Calculated properties

Compound, System, Theory, Remark, Result
a Si dangling bond (backed by two Si and one O) with added H near the interface of Hf0.5Zr0.5O2/SiO2 on Si(001), "0.6 Å into the Si from interface 1, the upper (001) face of Si against SiO2", DFT-r2SCAN, one site in one model; a lower structure may be missing; the same calculation in HSE06 missed its lab check, "energy released on binding a free H atom, with the defect in charge state 0 both before and after 3.55 eV; E_b vs. free H atom (E_F = E_V of Si, positive if bound) 3.43 eV; hydrogen binding energy referenced to the free atom for a Fermi level in the middle of the silicon band gap (positive when bound) 3.55 eV; hydrogen binding energy referenced to the free atom for a Fermi level at the silicon conduction band edge (positive when bound) 3.55 eV"
"vacancy on an As site with H incorporated, near the interface of Al2O3 on GaAs(001) with As termination", "top interface Al2O3/GaAs(001) with As termination, no. 1, 0.7 Å on the GaAs side", DFT-r2SCAN, one site in one model; includes a wider rearrangement of the stack; the defect moves or rebonds away from this site; its depth differs with its charge; not checked against measurements, "energy released on binding a free H atom, with the defect in charge state -1 both before and after 2.98 eV; H binding energy relative to the gas-phase atom (positive when bound, E_F midway between the VBM and CBM of GaAs) 3.01 eV"
"missing O atom with H added, near the boundary of amorphous SiO2 on amorphous InGaZnO4 (model 2)", at a depth of 5.7 Å in amorphous SiO2 from interface 1, DFT-r2SCAN, one site in one model; a nearby site is lower; a lower state of another sort isn't counted; not checked against measurements, "energy released on binding a free H atom, with the defect in charge state 0 both before and after 1.29 eV; dissociation energy for release of a free H atom, E_F = E_CBM of a-InGaZnO4 2.13 eV"
N on O's site with added H near the interface of amorphous HfO2 on amorphous In3GaZn2O8, 2.6 Å into the amorphous In3GaZn2O8 from interface 1, HISS, one site in one model; includes a wider rearrangement of the stack; its depth differs with its charge; the passivant doesn't stay bonded at the defect; a nearby site is lower; a lower state of another sort isn't counted; not checked against measurements, "energy released on binding a free H atom, with the defect in charge state +5 both before and after 3.19 eV; H binding energy with E_F at the valence band edge of a-In3GaZn2O8 (free-atom reference, positive = bound) 4.62 eV; H binding energy with E_F at midgap of a-In3GaZn2O8 (free-atom reference, positive = bound) 3.19 eV"
an As dangling bond (backed by three Ga) with added H near the interface of HfO2 on GaAs(110), "1.1 Å into the GaAs from interface 2, the lower (110) face of GaAs against HfO2", HISS, one site in one model; a lower structure may be missing; the passivant doesn't stay bonded at the defect; the defect moves or rebonds away from this site; its depth differs with its charge; not checked against measurements, "energy released on binding a free H atom, with the defect in charge state -1 both before and after 1.63 eV"
V_O + H near the interface of o-HfO2(100) on amorphous SiO2, depth into orthorhombic HfO2 from interface 1: 0.7 Å, DFT-r2SCAN, one site in one model; not checked against measurements, "energy released on binding a free H atom, with the defect in charge state +1 both before and after 3.82 eV; energy released on binding a free H atom, with the defect in charge state 0 both before and after 3.18 eV; energy released on binding a free H atom, with the defect in charge state -1 both before and after 3.31 eV; binding energy (positive if bound) relative to a free H atom (Fermi level at the CBM of orthorhombic HfO2) 3.31 eV"
P on Si's site with added H near the interface of HfO2/SiO2 on Si(001), "7.2 Å below the upper SiO2/Si(001) interface (interface 1), in the Si", HISS, one site in one model; not checked against measurements, "energy released on binding a free H atom, with the defect in charge state +1 both before and after 0.62 eV"
"N substituting for O, with H added, near the a-Al2O3/a-In3GaZn2O8 interface", at a depth of 0.1 Å in amorphous In3GaZn2O8 from interface 1, DFT-r2SCAN, one site in one model; not checked against measurements, "energy released on binding a free H atom, with the defect in charge state +1 both before and after 3.48 eV; energy released on binding a free H atom, with the defect in charge state 0 both before and after 4.42 eV; dissociation energy for release of a free H atom, E_F = E_CBM of a-In3GaZn2O8 4.04 eV"
O dangling bond (backed by one Si) with added H near the interface of amorphous SiO2 on monolayer MoS2, at a depth of 1.1 Å in amorphous SiO2 from interface 1, HSE06+D3(BJ), one site in one model; includes a wider rearrangement of the stack; the defect moves or rebonds away from this site; a lower structure may be missing; this method missed its lab check, "binding energy of H relative to the free atom (positive = bound), Fermi energy at the valence band edge of monolayer MoS2 4.79 eV"
Ge on Ga's site with added H near the interface of Si3N4 on the polar faces of GaN, "3.2 Å inside GaN from interface 1, Si3N4/GaN on the (0001) Ga face", DFT-r2SCAN, one site in one model; not checked against measurements, "energy released on binding a free H atom, with the defect in charge state 0 both before and after 1.71 eV; hydrogen binding energy referenced to the isolated atom in the n-type limit (Fermi energy at the CBM of GaN, positive if favorable) 1.15 eV"
V_O+H near the SiO2-on-Si(001) interface (model 3), 0.3 Å on the silicon side of interface no. 1, DFT-HSE06, one site in one model; not checked against measurements, "energy released on binding a free H atom, with the defect in charge state 0 both before and after 1.69 eV; E_b vs. free H atom (E_F = E_V of Si, positive if bound) 2.51 eV; hydrogen binding energy referenced to the free atom for a Fermi level in the middle of the silicon band gap (positive when bound) 1.95 eV; hydrogen binding energy referenced to the free atom for a Fermi level at the silicon conduction band edge (positive when bound) 2.09 eV"
"near-interfacial O-DB (backed by 2 Hf, H added) in the amorphous HfO2/1L-MoS2 stack", at a depth of 1.2 Å in amorphous HfO2 from interface 2, HISS, one site in one model; the defect moves or rebonds away from this site; a lower structure may be missing; not checked against measurements, "binding energy of H relative to the free atom (positive = bound), Fermi energy at the valence band edge of monolayer MoS2 4.19 eV"
P vacancy with added H near the interface of Al2O3 on In-terminated InP(001), "2.0 Å beneath interface 1 in InP, upper cation-terminated (001) InP–Al2O3 interface", HISS, one site in one model; includes a wider rearrangement of the stack; its depth differs with its charge; not checked against measurements, "energy released on binding a free H atom, with the defect in charge state -1 both before and after 2.38 eV"
Sn on Ga's site with added H near the interface of amorphous Al2O3 on β-Ga2O3(-201), depth 0.5 Å in β-Ga2O3 (from interface 1), DFT-r2SCAN, one site in one model; includes a wider rearrangement of the stack; not checked against measurements, binding energy (positive if bound) relative to a free H atom (Fermi level at the CBM of β-Ga2O3) 2.65 eV
H at an O vacancy near the interface of amorphous Al2O3 with ZnO(11-20), "in the ZnO, 0.5 Å away from interface 1", HISS, one site in one model; the passivant doesn't stay bonded at the defect; its depth differs with its charge; not checked against measurements, "E_b vs. free H atom (E_F = E_V of ZnO, positive when bound) 5.56 eV; H binding energy relative to the gas-phase atom (positive when bound, E_F midway between the VBM and CBM of ZnO) 3.84 eV"
B on Si's site with added H near the interface of pseudomorphic Si0.75Ge0.25 on Si(001), 0.7 Å on the silicon side of interface no. 1, HISS, one site in one model; the passivant doesn't stay bonded at the defect; not checked against measurements, "energy released on binding a free H atom, with the defect in charge state -1 both before and after 0.20 eV"
H at an O vacancy near the interface of amorphous Al2O3 with SnO(001), "in the SnO, 2.7 Å away from interface 1", r2SCAN+rVV10, one site in one model; not checked against measurements, "energy released on binding a free H atom, with the defect in charge state 0 both before and after 2.11 eV"
an O vacancy with added H near the interface of orthorhombic Hf0.5Zr0.5O2(100) on amorphous SiO2, 1.8 Å into the orthorhombic Hf0.5Zr0.5O2 from interface 1, DFT-HSE06, one site in one model; not checked against measurements, "energy released on binding a free H atom, with the defect in charge state +1 both before and after 3.67 eV; energy released on binding a free H atom, with the defect in charge state 0 both before and after 2.72 eV; energy released on binding a free H atom, with the defect in charge state -1 both before and after 3.45 eV; binding energy (positive if bound) relative to a free H atom (Fermi level at the CBM of orthorhombic Hf0.5Zr0.5O2) 2.92 eV"
an N vacancy with added H near the interface of SiO2 on GaN(1-100), 0.5 Å into the GaN from interface 1, HISS, one site in one model; the passivant doesn't stay bonded at the defect; not checked against measurements, "energy released on binding a free H atom, with the defect in charge state -1 both before and after 2.20 eV"
oxygen vacancy with incorporated hydrogen near the interface between amorphous La2O3 and the amorphous HfO2 beneath it, at a depth of 0.5 Å in amorphous HfO2 from interface 1, HISS, one site in one model; a lower structure may be missing; the passivant doesn't stay bonded at the defect; includes a wider rearrangement of the stack; not checked against measurements, "energy released on binding a free H atom, with the defect in charge state +2 both before and after 1.63 eV; H binding energy with E_F at the valence band edge of a-La2O3 (free-atom reference, positive = bound) 5.93 eV; H binding energy with E_F at midgap of a-La2O3 (free-atom reference, positive = bound) 3.25 eV"
N on O's site with added H near the interface of amorphous Al2O3 on amorphous InGa3Zn2O8, 6.3 Å into the amorphous InGa3Zn2O8 from interface 1, DFT-r2SCAN, one site in one model; includes a wider rearrangement of the stack; an unsure charge correction; not checked against measurements, "energy released on binding a free H atom, with the defect in charge state +3 both before and after 1.89 eV; dissociation energy for release of a free H atom, E_F = E_CBM of a-InGa3Zn2O8 3.12 eV"
"substitutional Pt on the Si sublattice with added H, near the interface of HfO2/SiO2 on Si0.75Ge0.25(001) with the in-plane lattice constant of Si", "3.1 Å into the Si0.75Ge0.25 from interface 1, its upper (001) face against SiO2", DFT-HSE06, one site in one model; not checked against measurements, "energy released on binding a free H atom, with the defect in charge state 0 both before and after 2.21 eV; energy released on binding a free H atom, with the defect in charge state -1 both before and after 2.54 eV; energy released on binding a free H atom, with the defect in charge state -2 both before and after 2.26 eV; E_b vs. free H atom (E_F = E_V of Si0.75Ge0.25, positive when bound) 2.21 eV; H binding energy relative to the gas-phase atom (positive when bound, E_F midway between the VBM and CBM of Si0.75Ge0.25) 2.46 eV; hydrogen binding energy referenced to the isolated atom in the n-type limit (Fermi energy at the CBM of Si0.75Ge0.25, positive if favorable) 2.53 eV"
an N dangling bond (backed by two Si and one Ga) with added H near the interface of Si3N4 on the polar faces of Al0.25Ga0.75N, "1.3 Å into the amorphous Si3N4 from interface 1, the metal face, (0001), of Al0.25Ga0.75N against Si3N4", HISS, one site in one model; a lower structure may be missing; a form with H as a separate proton is probably lower; not checked against measurements, "E_b vs. free H atom (E_F = E_V of Al0.25Ga0.75N, positive when bound) 3.14 eV"
a Si dangling bond (backed by two Si and one Ge) with added H near the interface of nitrided SiO2 on Si0.75Ge0.25(110) strained to Si, 1.0 Å into the Si0.75Ge0.25 from interface 2, DFT-HSE06, one site in one model; a lower structure may be missing; this method missed its lab check, "energy released on binding a free H atom, with the defect in charge state 0 both before and after 3.43 eV; E_b vs. free H atom (E_F = E_V of Si0.75Ge0.25, positive when bound) 3.43 eV; H binding energy relative to the gas-phase atom (positive when bound, E_F midway between the VBM and CBM of Si0.75Ge0.25) 3.43 eV; hydrogen binding energy referenced to the isolated atom in the n-type limit (Fermi energy at the CBM of Si0.75Ge0.25, positive if favorable) 3.18 eV"